{"compound": "TiMo2", "space_group": "Fd-3m", "method": "HSE06", "electronic density of states near the Fermi level (within about 0.2 eV) [states/eV per atom]": 0.374}